DFT results

Task: estimate the HSE06 result for the lanthanum-nitrogen pair (La_Hf–N_O) in monoclinic hafnium oxide (charge -1, spin 1/2, on the O site with 4 Hf at a mean 2.20 Å, about C1 symmetry, nucleus: Hf with 6 O at 2.04 to 2.29 Å and 1 N at 2.22 Å, 2.22 Å from the atom with the most spin) (remark: this charge is never the stable one; the isotropic part lacks core polarization).
Answer: isotropic ¹⁷⁷Hf hyperfine coupling a -11.8 MHz and axial ¹⁷⁷Hf hyperfine coupling b (A∥ = a + 2b) 1.20 MHz